Computed values

compound  symmetry  system  method  remark  result
indium gallium aluminum nitride (InGa3Al2N6)  P2  neutral vacancy on the Ga sublattice (VGa) (site 2 of 2), 24 atoms per supercell  DFT-r2SCAN  doubtful: two programs disagree under PBEsol  M_tot per cell 3.001 μ_B
yttrium bismuth telluride (Y6Bi5Te)  C2/m  (010) facet, film 6.6 angstroms in thickness  DFT (LDA)  -  near-Fermi-level density of states (DOS, window half-width ≈ 0.2 eV) 0.594 states/eV per atom
CrCo2Ga Heusler alloy  -  Si on the Ga site (SiGa), 1/8 substitution  PBEsol+DMFT  -  maximum long-time d-shell magnetic moment in the paramagnetic phase 2.730 μ_B; max. instantaneous d moment 3.168 μ_B
VMo intermetallic  Pm-3m  (110) facet, film 10.7 angstroms in thickness  DFT-PBEsol  -  work function Φ 4.67 eV
Ta5Mo  P-3m1  W substituting for Mo, 1 in 6  HISS  -  near-Fermi-level density of states (DOS, window half-width ≈ 0.4 eV) 0.812 states/eV per atom
MgPbSSe  P2/m  -  B1WC  -  theoretical largest spacing between adjacent energy levels near the Fermi level 1.325 eV; theoretical energy gap between occupied and unoccupied states 1.325 eV
manganese titanium vanadium selenide (MnTiVSe4)  P1  Zr on the Ti site (Zr_Ti), 1/4 substitution  sX-LDA  -  theoretical largest spacing between adjacent energy levels near the Fermi level 0.905 eV; theoretical energy gap between occupied and unoccupied states 0.905 eV; M_tot per cell 0.000 μ_B; largest atomic spin magnetic moment 4.670 μ_B
Sn2SSe3  Cm  sheet, 2 layers  HSE06+D3  -  energy of cleavage 0.23 J m⁻²